DFT results

With PBE+D3(BJ), we obtain for a sheet of PtS2 [P-3m1] (4 layers) an energy of cleavage of 0.61 J/m². With PET-MAD-S 1.6 (machine-learned potential), we obtain for rhombohedral ordered In0.2Ga0.4Al0.4Sb (11-20) [No. 160] (d_slab = 8.8 Å) a γ_surf of 0.56 J/m². With LAK, we obtain for orthorhombic ordered Ge0.5Si0.5O2 (010) [No. 65] (d_slab = 12.3 Å) (remark: doubtful: it includes the strain energy of another functional's geometry) a γ_surf of 1.26 J/m². With PBE, we obtain for hexagonal TiPdGe (10-10) [No. 189] (d_slab = 9.6 Å) a γ_surf of 1.69 J/m². With PET-OMAD-S (machine-learned potential), we obtain for a neutral Va_{S} center (next to 3 Sn) in rhombohedral TiSn3S4Te4 [No. 160] (24-atom host supercell, chemical potentials taken from the elemental phases) an E_f of 1.26 eV. With RPBE, we obtain for L21 MnNi2Sb (110) (d_slab = 8.4 Å) a workfunction of 3.98 eV. Calculations on triclinic ordered MgSn0.25Ge0.25Si0.5N2 [No. 1] with PBEsol yield a mean electronic dielectric constant ε∞ of 4.940. With r2SCAN+D3(BJ)-ATM, we obtain for a neutral O_{i} center in rhombohedral CdBe4S3Se2 [No. 160] (40-atom host supercell, chemical potentials taken from the elemental phases) an E_f of -0.22 eV.